First-principles data

compound & symmetry & method & result \\
\hline
CaNi3Ga2 & P6/mmm & r2SCAN+rVV10 & crystal elongation from the Wulff construction 1.11; flatness of the equilibrium crystal shape 1; relative area of the most exposed facet family in the Wulff construction 34 %; mean specific surface energy of the Wulff polyhedron 1.782 J/m^2; formation energy of a 5-nanometer particle -0.258 eV per atom; sphericity of the equilibrium crystal shape 0.96 \\
Ga$_3$RuLa & Pm$\bar{3}$m & r2SCAN+rVV10 & crystal elongation from the Wulff construction 1; flatness of the equilibrium crystal shape 1; mean specific surface energy of the Wulff polyhedron 1.527 J/m^2; formation energy of a 5-nanometer particle -0.356 eV per atom; sphericity of the equilibrium crystal shape 0.98 \\
Mn$_3$Hf & P3m1 & DFT (r2SCAN) & crystal elongation from the Wulff construction 1.07; flatness of the equilibrium crystal shape 1; relative area of the most exposed facet family in the Wulff construction 37 %; mean specific surface energy of the Wulff polyhedron 2.011 J/m^2; formation energy of a 5-nanometer particle 0.133 eV per atom; sphericity of the equilibrium crystal shape 0.97 \\
Lu5In3 & P63/mcm & r2SCAN+rVV10 & crystal elongation from the Wulff construction 1; flatness of the equilibrium crystal shape 1.17; relative area of the most exposed facet family in the Wulff construction 24 %; mean specific surface energy of the Wulff polyhedron 1.354 J/m^2; formation energy of a 5-nanometer particle -0.179 eV per atom; sphericity of the equilibrium crystal shape 0.97 \\
PbHgBa & C2/m & r2SCAN+rVV10 & crystal elongation from the Wulff construction 1.1; flatness of the equilibrium crystal shape 1.074; relative area of the most exposed facet family in the Wulff construction 22 %; mean specific surface energy of the Wulff polyhedron 0.63 J/m^2; formation energy of a 5-nanometer particle -0.491 eV per atom; sphericity of the equilibrium crystal shape 0.94 \\
CuBF$_5$ & C2/c & DFT (r2SCAN) & crystal elongation from the Wulff construction 3.17; flatness of the equilibrium crystal shape 1.25; relative area of the most exposed facet family in the Wulff construction 67 %; mean specific surface energy of the Wulff polyhedron 0.244 J/m^2; formation energy of a 5-nanometer particle -2.503 eV per atom; sphericity of the equilibrium crystal shape 0.75 \\
LaNbSi & P4/nmm & DFT (r2SCAN) & crystal elongation from the Wulff construction 1; flatness of the equilibrium crystal shape 2.797; relative area of the most exposed facet family in the Wulff construction 55 %; mean specific surface energy of the Wulff polyhedron 0.92 J/m^2; formation energy of a 5-nanometer particle -0.402 eV per atom; sphericity of the equilibrium crystal shape 0.78 \\
Sc4Mg3 & I4/mmm & r2SCAN+rVV10 & crystal elongation from the Wulff construction 1; flatness of the equilibrium crystal shape 1.371; relative area of the most exposed facet family in the Wulff construction 30 %; mean specific surface energy of the Wulff polyhedron 1.14 J/m^2; formation energy of a 5-nanometer particle 0.186 eV per atom; sphericity of the equilibrium crystal shape 0.91 \\
ZnMn$_3$La$_2$Ge$_4$ & P$\bar{4}$m2 & DFT (r2SCAN) & crystal elongation from the Wulff construction 1; flatness of the equilibrium crystal shape 1.37; relative area of the most exposed facet family in the Wulff construction 75 %; mean specific surface energy of the Wulff polyhedron 1.005 J/m^2; formation energy of a 5-nanometer particle -0.459 eV per atom; sphericity of the equilibrium crystal shape 0.88 \\
Ta$_3$TiB$_4$ & Pmm2 & DFT (r2SCAN) & crystal elongation from the Wulff construction 1.07; flatness of the equilibrium crystal shape 1.04; relative area of the most exposed facet family in the Wulff construction 37 %; mean specific surface energy of the Wulff polyhedron 3.50 J/m^2; formation energy of a 5-nanometer particle -0.602 eV per atom; sphericity of the equilibrium crystal shape 0.95 \\
Ag$_2$KAsO$_4$ & I$\bar{4}$2m & r2SCAN+rVV10 & crystal elongation from the Wulff construction 1; flatness of the equilibrium crystal shape 1.17; relative area of the most exposed facet family in the Wulff construction 63 %; mean specific surface energy of the Wulff polyhedron 0.54 J/m^2; formation energy of a 5-nanometer particle -1.108 eV per atom; sphericity of the equilibrium crystal shape 0.90 \\
Al$_3$Fe$_4$ & I4/mmm & DFT (r2SCAN) & crystal elongation from the Wulff construction 1; flatness of the equilibrium crystal shape 1.29; relative area of the most exposed facet family in the Wulff construction 42 %; mean specific surface energy of the Wulff polyhedron 1.701 J/m^2; formation energy of a 5-nanometer particle -0.013 eV per atom \\
B1 HfN & - & r2SCAN+rVV10 & crystal elongation from the Wulff construction 1; flatness of the equilibrium crystal shape 1; relative area of the most exposed facet family in the Wulff construction 60.6 %; mean specific surface energy of the Wulff polyhedron 2.13 J/m^2; formation energy of a 5-nanometer particle -1.763 eV per atom; sphericity of the equilibrium crystal shape 0.89 \\
AlPt$_2$La & Pnma & DFT (r2SCAN) & crystal elongation from the Wulff construction 1.02; flatness of the equilibrium crystal shape 1.02; relative area of the most exposed facet family in the Wulff construction 29 %; mean specific surface energy of the Wulff polyhedron 1.191 J/m^2; formation energy of a 5-nanometer particle -1.034 eV per atom; sphericity of the equilibrium crystal shape 0.94 \\
InSbTe2 & R3m & r2SCAN+rVV10 & crystal elongation from the Wulff construction 1; flatness of the equilibrium crystal shape 1.249; relative area of the most exposed facet family in the Wulff construction 30 %; mean specific surface energy of the Wulff polyhedron 0.33 J/m^2; formation energy of a 5-nanometer particle -0.070 eV per atom; sphericity of the equilibrium crystal shape 0.95 \\
InCd$_2$Sc$_3$ & P$\bar{3}$m1 & r2SCAN+rVV10 & crystal elongation from the Wulff construction 1; flatness of the equilibrium crystal shape 1.01; mean specific surface energy of the Wulff polyhedron 1.41 J/m^2; formation energy of a 5-nanometer particle -0.178 eV per atom; sphericity of the equilibrium crystal shape 0.96 \\
Sc$_3$SiTe$_2$ & C2/m & DFT (r2SCAN) & crystal elongation from the Wulff construction 1.01; flatness of the equilibrium crystal shape 1; relative area of the most exposed facet family in the Wulff construction 67 %; mean specific surface energy of the Wulff polyhedron 0.569 J/m^2; formation energy of a 5-nanometer particle -1.071 eV per atom; sphericity of the equilibrium crystal shape 0.81 \\
Sc$_3$Te$_4$ & I4/mmm & DFT (r2SCAN) & crystal elongation from the Wulff construction 1.49; flatness of the equilibrium crystal shape 1; relative area of the most exposed facet family in the Wulff construction 68 %; mean specific surface energy of the Wulff polyhedron 0.357 J/m^2; formation energy of a 5-nanometer particle -1.276 eV per atom; sphericity of the equilibrium crystal shape 0.80 \\
Co$_2$Sc$_3$Si$_3$ & Cmcm & DFT (r2SCAN) & crystal elongation from the Wulff construction 1.17; flatness of the equilibrium crystal shape 1.17; relative area of the most exposed facet family in the Wulff construction 21 %; mean specific surface energy of the Wulff polyhedron 1.722 J/m^2; formation energy of a 5-nanometer particle -0.588 eV per atom; sphericity of the equilibrium crystal shape 0.94 \\
BiBa$_3$As$_4$ & Immm & r2SCAN+rVV10 & crystal elongation from the Wulff construction 1.05; flatness of the equilibrium crystal shape 1.11; relative area of the most exposed facet family in the Wulff construction 28 %; mean specific surface energy of the Wulff polyhedron 0.572 J/m^2; formation energy of a 5-nanometer particle -0.867 eV per atom; sphericity of the equilibrium crystal shape 0.95 \\
Ni$_7$Ca$_2$P$_4$ & Pmn2$_1$ & r2SCAN+rVV10 & crystal elongation from the Wulff construction 1.03; flatness of the equilibrium crystal shape 1.01; relative area of the most exposed facet family in the Wulff construction 31 %; mean specific surface energy of the Wulff polyhedron 1.601 J/m^2; formation energy of a 5-nanometer particle -0.635 eV per atom; sphericity of the equilibrium crystal shape 0.95 \\
NbTi$_2$C$_3$ & Pnma & DFT (r2SCAN) & crystal elongation from the Wulff construction 1.02; flatness of the equilibrium crystal shape 1; relative area of the most exposed facet family in the Wulff construction 67 %; mean specific surface energy of the Wulff polyhedron 1.64 J/m^2; formation energy of a 5-nanometer particle -0.740 eV per atom; sphericity of the equilibrium crystal shape 0.81 \\
Er$_4$SiSe$_3$ & I4/mmm & r2SCAN+rVV10 & crystal elongation from the Wulff construction 1.05; flatness of the equilibrium crystal shape 1; mean specific surface energy of the Wulff polyhedron 0.89 J/m^2; formation energy of a 5-nanometer particle -1.641 eV per atom; sphericity of the equilibrium crystal shape 0.82; area fraction of {001} facets in the Wulff shape 29.9 % \\
Ir$_3$Si$_4$ & Pnma & DFT (r2SCAN) & crystal elongation from the Wulff construction 1.18; flatness of the equilibrium crystal shape 1.059; relative area of the most exposed facet family in the Wulff construction 36 %; mean specific surface energy of the Wulff polyhedron 1.79 J/m^2; formation energy of a 5-nanometer particle -0.497 eV per atom; sphericity of the equilibrium crystal shape 0.92 \\